First-principles data

Compound & Symmetry & System & Theory & Remark & Result \\
\hline
rock-salt SrTe & Fm-3m & Sb on Te's site & DD-RSH-CAM & further charges may be stable & ε(+/3+) − Ev 0.15 eV; Ec − ε(+/3+) 2.76 eV; ε(0/+) − Ev 0.36 eV; Ec − ε(0/+) 2.55 eV; ε(-/0) − Ev 1.02 eV; Ec − ε(-/0) 1.89 eV \\
scandium iodide (ScI3) & #148 & Sc self-interstitial & HSE & further charges may be stable & ε(2+/3+) − Ev 1.33 eV; Ec − ε(2+/3+) 1.72 eV; ε(+/2+) − Ev 2.35 eV; Ec − ε(+/2+) 0.69 eV; ε(0/+) − Ev 2.61 eV; Ec − ε(0/+) 0.44 eV \\
monoclinic gallium oxide & - & Li–Ca complex (Li_i–Ca_Ga) & HSE & - & ε(0/+) − Ev 0.50 eV; Ec − ε(0/+) 3.68 eV \\
molybdenum ditelluride (MoTe2) & #187 & Ta on the Mo site, Wyck. 2h, x/a = 1/3, y/b = 2/3, z/c = 0.32 & HSE & further charges may be stable & ε(-/0) − Ev 0.26 eV; Ec − ε(-/0) 1.01 eV \\
LaVO4 & P21/c & N on O's site, site 4e at 0.34 0.61 0.02 & HSE & further charges may be stable & ε(+/3+) − Ev 1.93 eV; Ec − ε(+/3+) 3.22 eV; ε(-/+) − Ev 2.23 eV; Ec − ε(-/+) 2.92 eV \\
spinel zinc indate & - & Li on the Zn site & HSE & further charges may be stable & ε(-/0) − Ev 0.47 eV; Ec − ε(-/0) 2.48 eV \\
Sc2CF2 & #164 & P on the C site & r2SCAN+rVV10 with HSE06 band edges & - & ε(0/+) − Ev 1.84 eV; Ec − ε(0/+) 0.01 eV \\
HgBeSe2 & #122 & Br on the Se site & HSE & - & ε(0/+) − Ev 1.86 eV; Ec − ε(0/+) 0.00 eV \\
beta-vanadium pentoxide & - & H in an interstitial position & HSE & further charges may be stable & ε(0/+) − Ev 2.41 eV; Ec − ε(0/+) 0.48 eV \\
MgGa2GeN4 & #121 & O on the N site & HSE & - & ε(0/+) − Ev 3.39 eV; Ec − ε(0/+) 0.03 eV \\
Mg3V2O8 & R-3m & Li on Mg's site & DD-RSH-CAM & further charges may be stable & ε(-/0) − Ev 2.11 eV; Ec − ε(-/0) 4.81 eV \\
quartz (silica) & #154 & Ge on the Si site & HSE & - & ε(-/0) − Ev 7.20 eV; Ec − ε(-/0) 0.58 eV \\